Nb2Se3 (P21/m), +1.2% uniaxial strain along [100]
functional: PBE
density of states within about 0.2 eV of the Fermi level: 0.485 states/eV per atom
energy relative to the unstrained cell: 0.711 meV/atom
uniaxial stress, positive in tension: 0.917 GPa

MoP (P-6m2), +3.6% biaxial strain in the (0001) plane
functional: PBEsol
density of states within about 0.2 eV of the Fermi level: 0.498 states/eV per atom
mean Fermi velocity: 5.171 10⁵ m/s
energy relative to the unstrained cell: 41.94 meV/atom
mean in-plane stress, positive in tension: 12.49 GPa

orthorhombic CoNiMn$_2$ (Pmm2)
functional: PBE
density of states within about 0.2 eV of the Fermi level: 1.356 states/eV per atom
mean Fermi velocity: 2.173 10⁵ m/s
spin polarisation near the Fermi level: 3.31 %
largest spin moment on one atom: 0.526 μB

monoclinic Mo$_5$W (P2/m)
functional: PBE
density of states within about 0.2 eV of the Fermi level: 0.585 states/eV per atom